| crystal | space group | method | remark | formation energy per atom [eV/atom] |
|---|---|---|---|---|
| VWN | P4/nmm | DFT (LDA) | doubtful: it includes the strain energy of another functional's geometry | -0.8 |